Computed values

Compound  Symmetry  System  Theory  Remark  E_vac − E_CBM [eV]
monoclinic SnGeSSe3  P21/m, #11  2D sheet, 1L  HSE12s  -  5.41
NiBi2F8  -  neutral Bi vacancy in a sheet, 33-atom cell  LDA+U  doubtful  8.41
tetragonal Fr2HgF2Cl2  I4/mmm, #139  (100) face, 7.4 Å thick  HSE06  -  2.74
tetragonal K2CdGeSe4  I-4, #82  (100) face, 7.5 Å thick  HSE06  -  3.52
tetragonal Na2MgSnSe4  I-4, #82  (100) face, 13.8 Å thick  LDA  -  4.34
rhombohedral RbLi2InCl6  R-3, #148  (11-20) face, 9.6 Å thick  HSE06  -  3.54
orthorhombic MgZnSe2  Pmn21, #31  (100) face, 8.2 Å thick  PBEsol  -  3.68
monoclinic Sc2Zr2O7  C2/m, #12  (010) face, 8.9 Å thick  r²SCAN  -  2.72